Simulation summary

r2SCAN meta-GGA gives Pd2Si (space group P-62m) a percentage change in lattice constant a for a volume change of 1% of 0.22 and a per cent change in c-axis length for a unit-cell volume change of 1 per cent of 0.56.